{"formula": "Zr3CN2", "sg": "C2/m", "case": "+5.4% shear strain between [001] and [010]", "xc": "PBE", "average nearest-neighbor distance [angstrom]": 2.274, "shortest Zr nearest-neighbour distance [angstrom]": 2.257, "longest Zr–neighbour distance in the first coordination sphere [angstrom]": 2.397}